1. TiZrPb₂O₆ [No. 225]: Meep, on r2SCAN with the gap of HSE06 efficiency of one zone of a flat lens at a wavelength of 532 nm 67.8 %